| compound | symmetry | case | method | result |
|---|---|---|---|---|
| rhombohedral Sc3LaO6 | R-3 | - | MACE-MPA-0 (machine-learned potential) | shear modulus (Hill average) 59.77 GPa; Young's modulus (Hill average) 153.6 GPa; elastic constant C11 254.2 GPa; elastic constant C12 109.3 GPa; elastic constant C13 52.65 GPa; elastic constant C33 172.7 GPa |
| cubic SnRhTiLi | F-43m | - | DFT-LDA | shear modulus (Hill average) 69.25 GPa; Young's modulus (Hill average) 180.3 GPa; elastic constant C11 208.9 GPa; elastic constant C12 122.8 GPa; elastic constant C44 95.21 GPa |
| tetragonal Mn4WNb5 | P4/mmm | - | PET-OMat-S (machine-learned potential) | shear modulus (Hill average) 78.52 GPa; Young's modulus (Hill average) 209.6 GPa; elastic constant C11 366.3 GPa; elastic constant C12 129.2 GPa; elastic constant C13 136.2 GPa; elastic constant C33 362.5 GPa |
| monoclinic Ge4Sn4S2Te5Se | P2/m | - | PET-OMat-S (machine-learned potential) | shear modulus (Hill average) 23.76 GPa; Young's modulus (Hill average) 60.88 GPa; Poisson's ratio (Hill average) 0.281; longitudinal speed of sound in a polycrystal 3.641 km/s; transverse speed of sound in a polycrystal 2.010 km/s; elastic Debye temperature 221.5 K |
| orthorhombic Au3Ni4Co | Cmmm | - | EAM (force field) | shear modulus (Hill average) 38.73 GPa; Young's modulus (Hill average) 106.5 GPa; Poisson's ratio (Hill average) 0.374; longitudinal speed of sound in a polycrystal 3.736 km/s; transverse speed of sound in a polycrystal 1.674 km/s; elastic Debye temperature 237.4 K |
| orthorhombic BeMgCd4Se4Te2 | Pmm2 | P = 3 GPa | DFT (PBEsol) | shear modulus (Hill average) 14.81 GPa; Young's modulus (Hill average) 41.19 GPa; Poisson's ratio (Hill average) 0.391; longitudinal speed of sound in a polycrystal 3.857 km/s; transverse speed of sound in a polycrystal 1.632 km/s |
| tetragonal PdCr | P4/mmm | - | PET-OMat-S (machine-learned potential) | shear modulus (Hill average) 100.3 GPa; Young's modulus (Hill average) 246.3 GPa; highest zone-centre vibration of the computed cell 251.2 cm⁻¹; Poisson's ratio (Hill average) 0.228; longitudinal speed of sound in a polycrystal 5.405 km/s; transverse speed of sound in a polycrystal 3.209 km/s |
| hexagonal VNb4C3 | P63/mmc | - | MACE-MPA-0 (machine-learned potential) | shear modulus (Hill average) 71.07 GPa; Young's modulus (Hill average) 194.9 GPa; elastic constant C11 373.1 GPa; elastic constant C12 238.2 GPa; elastic constant C13 173.8 GPa; elastic constant C33 362.9 GPa |
| orthorhombic HgCaBaAs2 | Cmc21 | - | PET-MAD-S 1.6 (machine-learned potential) | shear modulus (Hill average) 26.68 GPa; Young's modulus (Hill average) 66.05 GPa; Poisson's ratio (Hill average) 0.238; longitudinal speed of sound in a polycrystal 3.542 km/s; transverse speed of sound in a polycrystal 2.078 km/s; elastic Debye temperature 224.9 K |
| orthorhombic K3NaAg2SbBi | Imm2 | - | PET-OMat-S (machine-learned potential) | shear modulus (Hill average) 8.99 GPa; Young's modulus (Hill average) 22.83 GPa; highest zone-centre vibration of the computed cell 173.9 cm⁻¹; energy relative to the Pm order with 48% unlike pairs -0.203 meV/atom; Poisson's ratio (Hill average) 0.270; longitudinal speed of sound in a polycrystal 2.619 km/s |
| tetragonal PdLaAs | I41md | - | BEEF-vdW | shear modulus (Hill average) 30.40 GPa; Young's modulus (Hill average) 81.79 GPa; elastic constant C11 129.6 GPa; elastic constant C12 64.71 GPa; elastic constant C13 62.80 GPa; elastic constant C33 155.2 GPa |
| triclinic MoCaSrO5 | P1 | - | PET-OMat-S (machine-learned potential) | shear modulus (Hill average) 25.02 GPa; Young's modulus (Hill average) 65.86 GPa; Poisson's ratio (Hill average) 0.316; longitudinal speed of sound in a polycrystal 4.957 km/s; transverse speed of sound in a polycrystal 2.570 km/s; elastic Debye temperature 335.4 K |
| monoclinic Ga6TeSSe | Cm | - | PET-OMat-S (machine-learned potential) | shear modulus (Hill average) 18.79 GPa; Young's modulus (Hill average) 45.50 GPa; Poisson's ratio (Hill average) 0.210; longitudinal speed of sound in a polycrystal 3.148 km/s; transverse speed of sound in a polycrystal 1.907 km/s; elastic Debye temperature 219.2 K |
| rhombohedral GaIn6As7 | R3 | - | SevenNet-l3i5+D3(BJ) (machine-learned potential) | shear modulus (Hill average) 22.40 GPa; Young's modulus (Hill average) 59.28 GPa; elastic constant C11 88.71 GPa; elastic constant C12 41.05 GPa; elastic constant C13 37.61 GPa; elastic constant C33 92.39 GPa |
| rhombohedral Ga2Hf5B3 | R-3m | - | MACE-MPA-0 (machine-learned potential) | shear modulus (Hill average) 62.51 GPa; Young's modulus (Hill average) 156.5 GPa; elastic constant C11 173.2 GPa; elastic constant C12 81.30 GPa; elastic constant C13 68.25 GPa; elastic constant C33 165.5 GPa |
| tetragonal InAu4 | I4/m | - | PET-OMAD-S (machine-learned potential) | shear modulus (Hill average) 17.87 GPa; Young's modulus (Hill average) 51.31 GPa; elastic constant C11 155.2 GPa; elastic constant C12 119.2 GPa; elastic constant C13 122.6 GPa; elastic constant C33 152.7 GPa |